Computed values

## phosphorus at a Σ = 17 (410)[001] symmetrical tilt boundary in an fcc copper bicrystal, areal solute density 1/0.79 nm⁻²
r2SCAN results
remark: not checked against measurements
surface segregation energy from a substitutional site in bulk Cu, solute at its most stable site on either fracture surface (negative if bound): -1.61 eV

## S at the Cu(111)/TiN(111) coincidence interface with N-terminated TiN, 1 solute per 0.66 nm², 4:3 surface unit cell match, twist angle 30°, TiN strain -2.4% and -2.4%
r2SCAN results
remark: not checked against measurements; an idealized interface, with no sites tried inside the TiN
fracture-surface segregation energy of a solute from a substitutional site in bulk Cu to the TiN fracture surface, negative if bound: -0.47 eV

## interfacial Co in the Cu(111)/N-TaN(0001) coincidence interface (N-terminated TaN, WC structure type), 1 solute per 0.66 nm², 4:3 surface unit cell match, twist angle 30°, TaN strain -0.6% and -0.6%
r2SCAN results
remark: not checked against measurements; an idealized interface, with no sites tried inside the TaN; the fracture surfaces are metastable
free-surface segregation energy in copper, solute on the Cu fracture surface, referenced to a bulk substitutional site (negative if bound): 0.01 eV